Computed values

When Sn on Sc's site in cubic Sc2O3 (Ia-3) (on the 8a site with 6 O neighbours at a mean 2.12 Å) is calculated with HSE06 (remark: this method missed its lab check), the highest stable charge state is 1 e and the lowest value of q among the stable charge states is -1 e. We ran DD-RSH-CAM on Mgᵢ in Ta₃N₅ (#63) (remark: a further charge may be stable; a lower state may be missing; this method missed its lab check) and found that its highest stable charge state is 2 e and its lowest value of q among the stable charge states is 0.00 e. When interstitial Si in wurtzite GaN (P63mc) is calculated with DD-RSH-CAM (remark: a further charge may be stable; a lower state may be missing; this method missed its lab check), the highest stable charge state is 4 e and the lowest value of q among the stable charge states is 0.00 e. We ran r2SCAN with HSE06 band edges on Coᵢ in c-BN (remark: a lower state may be missing) and found that its highest stable charge state is 3 e and its lowest value of q among the stable charge states is -1 e.